MoCr3Co2O8 (R-3m) by r²SCAN => maximum local magnetic moment 2.41 μB, magnetization 0.00 T, magnetic energy difference ΔE = E_other − E_FM (lowest-energy other order) -137 meV per magnetic atom